{"formula": "Ca₂AsH(100) slab", "sg": "P4/nmm", "case": "film 6.5 angstroms in thickness", "xc": "r2SCAN+D3(BJ)", "surface energy per unit area [J m⁻²]": 0.89}
{"formula": "MoWS₃Se", "case": "neutral V_S defect (site 3 of 3) in a sheet, calculated in a cell of 36 atoms", "xc": "HSE12", "remark": "doubtful", "electron affinity (EA) [eV]": 4.43}
{"formula": "MnK₂F₅", "sg": "P4/mmm", "xc": "PBEsol", "remark": "not the ground state", "cell volume per atom [Å3/atom]": 17.0}
{"formula": "Ti2AgAl3", "sg": "R-3m", "case": "neutral Al vacancy, 24-atom cell, from the pure elements", "xc": "MS-PBEl", "remark": "doubtful: it includes the strain energy of another functional's geometry", "ΔE_f [eV]": 1.58}
{"formula": "monoclinic ZrO₂", "sg": "P2₁/c", "case": "Si_O defect (3-fold site), 1 out of 16", "xc": "HSE06", "unit-cell parameter a [angstrom]": 5.207, "b-axis length [angstrom]": 5.295, "c [angstrom]": 5.324, "average of the 3 shortest interatomic distances from the doping site [angstrom]": 2.287, "relative variation of the volume per atom [%]": 2.893}
{"formula": "AlPd₂Zr₃", "sg": "P4/mmm", "case": "Y_Zr defect (next to 4 Al, 4 Pd and 4 Zr), 1 out of 12", "xc": "vdW-DF3-opt2", "remark": "doubtful: it includes the strain energy of another functional's geometry", "energy of substitution [eV]": 0.24}
{"formula": "Mg₅SrTe₅Se", "sg": "Cm", "xc": "evGW0@r2SCAN", "computed band gap E_g [eV]": 2.06}
{"formula": "chalcopyrite CuGaS2", "sg": "I-42d", "case": "Au substituting for Ga, 1 in 8", "xc": "HSE06", "remark": "doubtful: the run may have ended in a false, metastable or unconverged electronic or spin state", "computed largest spacing between adjacent energy levels near the Fermi level [eV]": 1.697, "computed HOMO-LUMO energy gap ΔE_HL [eV]": 0.000, "total spin magnetic moment of the cell [μ_B]": 0.000, "largest atomic spin magnetic moment [μ_B]": 0.000, "experiment": "undoped CuGaS2 (I-42d): band gap 2.53 eV"}
{"formula": "GaCuPdIr(110) slab", "sg": "F4̄3m", "case": "film 8.4 angstroms in thickness", "xc": "BEEF-vdW", "electronic DOS in a window of about ±0.2 eV centered on the Fermi energy [states/eV per atom]": 0.546}
{"formula": "W₂TaHfSi₂", "sg": "Fmm2", "case": "Ti_W defect, doped with 8.33% titanium", "xc": "vdW-DF2", "electronic DOS in a window of about ±0.4 eV centered on the Fermi energy [states/eV per atom]": 0.668}
{"formula": "Ta3V2C5", "sg": "C2/m", "case": "(100) surface, 8.9 Å film", "xc": "r2SCAN+SOC", "work function φ [eV]": 4.22}
{"formula": "NbCrSi", "sg": "P-62m", "case": "(10-10) surface, 5.7 Å film", "xc": "r²SCAN", "total magnetic moment per atom [μB/atom]": 0.56}
{"formula": "ReMo₃S₆Te₂", "sg": "Pmm2", "case": "neutral Teᵢ defect, vs. pure elements, 24 atoms/cell", "xc": "HSE06+D3(BJ)", "remark": "doubtful: it includes the strain energy of another functional's geometry", "ΔE_f [eV]": 2.29}
{"formula": "SrPdAgGe2", "sg": "I-4m2", "case": "Sb substituting for Ge, 1 in 10", "xc": "HSE06", "energy of substitution [eV]": -0.45}
{"formula": "BiCu₆SbSe₈", "sg": "Amm2", "xc": "PET-OMAD-S (machine-learned potential)", "cell volume per atom [Å3/atom]": 22.5}
{"formula": "ScSb₃Se₄Te₂", "sg": "Cm", "case": "sheet, 1-layer", "xc": "rev-vdW-DF2", "computed band gap E_g [eV]": 0.86}